Calculated properties

CuHg2InS4 (Pmn21) was studied in r2SCAN, where its g(EF) equals 0.003 per eV per atom. Within r2SCAN, Al3CuLa (I-4m2) is found to have a g(EF) of 0.29 per eV per atom. IrTa2Si2 (C2/m) was studied in r2SCAN, where its absorptive part of the interband relative permittivity at 0.5 eV equals 51, its absorptive part of the interband relative permittivity at 0.75 eV equals 41, its absorptive part of the interband relative permittivity at 1 eV equals 36, its absorptive part of the interband relative permittivity at 1.25 eV equals 33, its absorptive part of the interband relative permittivity at 1.5 eV equals 28 and its absorptive part of the interband relative permittivity at 2 eV equals 23. C14H23NOSi (P-1) was studied in r2SCAN+rVV10 shifted to the HSE06 gap, where its index of refraction at 589 nm along a principal axis tilted 36° from b equals 1.60, its refractive index n at 38° from [100] (λ = 589 nm) equals 1.60 and its refractive index at 22° from [001] at a wavelength of 589 nm equals 1.66. ordered CaAu2In0.5Al1.5 (P-4m2) was studied in r2SCAN, where its width of the photon-energy range with hyperbolic dispersion equals 0.00 eV and its mean imaginary part of the interband dielectric function from 800 to 2500 nm equals 48. Within r2SCAN+rVV10, BiLa3PO (P2_1/m) is found to have an unscreened free-carrier plasma energy ħω_p of 2.09 eV, a minimum unscreened plasma energy over polarizations of 1.65 eV, a lowest plasmon energy of 12.18 eV, a total solar absorptance of an opaque surface of 69 %, a T_lum (film thickness 10 nm) of 49 % and a width of the photon-energy range with hyperbolic dispersion of 0.00 eV. AlZn3Nb12 (Pmmm) was studied in r2SCAN, where its width of the photon-energy range with hyperbolic dispersion equals 0.00 eV and its mean imaginary part of the interband dielectric function from 800 to 2500 nm equals 54. Within r2SCAN+rVV10, Cd3Na2Br8 (C2/m) is found to have an electron effective mass mn* (density of states) of 0.33 m₀, an effective density of states for electrons at T = 300 K of 4.7e+18 cm^-3, an E_CB2 − E_CB1 of 1.15 eV, a hole effective mass mh* of 2.8 m₀, a DOS effective mass m*_DOS (holes) of 4.3 m₀ and an effective density of states in the valence band at 300 K of 2.3e+20 cm^-3. C6H4BrNO2Pb (C2/c) was studied in r2SCAN+rVV10, where its H–C nearest-neighbor distance equals 1.08 Å, its C–O nearest-neighbor distance equals 1.26 Å, its N–C nearest-neighbor distance equals 1.34 Å, its nearest-neighbour spacing d(C–C) equals 1.38 Å, its Pb–O nearest-neighbor distance equals 2.42 Å and its H–Br nearest-neighbor distance equals 2.66 Å. Within r2SCAN, ordered NbIrSn0.5Si0.5 (Pm) is found to have a per-atom electron population of the occupied Sn(5p) states of 2.9, a tin 5p band centre (filled states only, valence band top at zero) of -2.96 eV, a per-atom electron population of the occupied Si(3p) states of 2.9 and a silicon 3p band centre (filled states only, valence band top at zero) of -3.06 eV. Within r2SCAN shifted to the HSE06 gap, CmSiS3 (P2_1/c) is found to have a direct absorption onset at α = 1 μm⁻¹ of 3.46 eV, a calculated absorption onset relative to the band gap of 0.46 eV, a direct absorption onset at α = 10 μm⁻¹ of 3.74 eV, a direct-transition absorption coefficient α(589 nm) of 0.00 per μm and an ideal solar cell efficiency η (thickness L = 0.5 μm, direct absorption) of 1.4 %. Within r2SCAN, Zn2Ag4Ca3 (C2/m) is found to have a g(EF) of 0.48 per eV per atom. Ga2PdSr (R-3m) was studied in r2SCAN, where its atomic volume equals 23 Å3/atom. C16H20CaO12P2 (P-1) was studied in r2SCAN+rVV10, where its H–O nearest-neighbor distance equals 0.97 Å, its H–C nearest-neighbor distance equals 1.08 Å, its C–O nearest-neighbor distance equals 1.23 Å, its nearest-neighbour spacing d(C–C) equals 1.39 Å, its P–O nearest-neighbor distance equals 1.51 Å and its Ca–O nearest-neighbor distance equals 2.31 Å. SbNS (P21/c) was studied in HSE06, where its calculated band gap equals 1.9 eV. Within r2SCAN+rVV10, Cs4H2BrF (Imma) is found to have an E_f of -1.3 eV per atom. GaAu6Hf2 (C2/m) was studied in r2SCAN, where its per-atom electron population of the occupied Hf(5d) states equals 3.1, its normalized first moment of the occupied Hf 5d projected density of states about EF equals -3.38 eV, its per-atom electron population of the occupied Au(5d) states equals 9.6, its normalized first moment of the occupied Au 5d projected density of states about EF equals -5.35 eV, its per-atom electron population of the occupied Ga(4s) states equals 1.4 and its normalized first moment of the occupied Ga 4s projected density of states about EF equals -6.77 eV. Within r2SCAN+U shifted to the HSE06 gap, tavorite iron(III) sulfate fluoride (P-1) is found to have a refractive index at 43° from [001] at a wavelength of 589 nm of 1.75, an index of refraction at 589 nm along a principal axis tilted 30° from b of 1.81 and a refractive index n at 42° from [100] (λ = 589 nm) of 1.84. Within r2SCAN, strontium difluoride (P-62m) is found to have a Bader volume averaged over Sr sites of 15.7 Å3 and a Bader volume averaged over F sites of 14.0 Å3. Within r2SCAN, LT-dimagnesium nickel tetrahydride is found to have an elastic stiffness constant C46 of 1.3 GPa. K4BaV6O18 (R3c) was studied in HSE06, where its calculated band gap equals 4.6 eV. Rh5WV4 (Pmmm) was studied in r2SCAN, where its abs(m_spin) on V (SOC) equals 0.57 μB. Within r2SCAN, Sc2Mo3Ge4 (Pnma) is found to have a G-modulus of 92.4 GPa, a Young modulus of 233 GPa, a Poisson's ratio (μ) of 0.26, a theoretical density of 7.49 g/cm³, a K of 162 GPa and an A^U of 0.06. La2Au4SnBi (P-3m1) was studied in r2SCAN, where its per-atom electron population of the occupied Sn(5s) states equals 1.5, its normalized first moment of the occupied Sn 5s projected density of states about EF equals -7.16 eV, its per-atom electron population of the occupied Sn(5p) states equals 3.0, its normalized first moment of the occupied Sn 5p projected density of states about EF equals -2.48 eV, its per-atom electron population of the occupied Bi(6s) states equals 1.8 and its normalized first moment of the occupied Bi 6s projected density of states about EF equals -10.91 eV. Within r2SCAN, D022 Ni3Nb is found to have a g(EF) of 0.38 per eV per atom. Within r2SCAN, CdIrRbH6 (P312) is found to have a G-modulus of 9.7 GPa, a Young modulus of 26.5 GPa, a Poisson's ratio (μ) of 0.37, a theoretical density of 5.17 g/cm³, a K of 30.8 GPa and an A^U of 7.9. Within r2SCAN, UAg2LiS4 (P2/m) is found to have a net magnetic moment μ of 0.0 μB/atom. Within r2SCAN, Mn3Gd2Sb4S12 (P-1) is found to have an abs(m_spin) on Gd (SOC) of 6.96 μB and an abs(m_spin) on Mn (SOC) of 4.23 μB. AsSO5 (P-1) was studied in r2SCAN, where its energy spacing of the two uppermost valence bands equals 1.35 eV. lanthanum cobalt phosphide oxide (P4/nmm) was studied in r2SCAN, where its principal component of the electric field gradient at the lanthanum site equals 0.69 ×10²¹ V/m², its asymmetry parameter of the electric field gradient at La equals 0.00, its abs(CQ) for La equals 3.42 MHz, its highest-frequency La NQR line equals 0.733 MHz, its principal component of the electric field gradient at the cobalt site equals -4.16 ×10²¹ V/m² and its asymmetry parameter of the electric field gradient at Co equals 0.00. NiSnF6·6H2O (R-3) was studied in r2SCAN+U+rVV10, where its principal component of the electric field gradient at the nickel site equals 0.189 ×10²¹ V/m², its asymmetry parameter of the electric field gradient at Ni equals 0.00, its abs(CQ) for Ni equals 0.741 MHz, its highest-frequency Ni NQR line equals 0.371 MHz, its principal component of the electric field gradient at the tin site equals 0.118 ×10²¹ V/m² and its asymmetry parameter of the electric field gradient at Sn equals 0.00. Within r2SCAN, CaMgIn4 (Immm) is found to have a bare plasma frequency ωpl of 4.79 eV, a root mean square (RMS) electron velocity on the Fermi surface of 8.16 ×10⁵ m/s, a ρ0λ product of 18.8 ×10⁻¹⁶ Ω m², a lowest plasma frequency ωp of 4.32 eV, a ħω_p (max) of 5.25 eV and a resistivity scaling figure of merit ρλ for the best axis of 16.1 ×10⁻¹⁶ Ω m².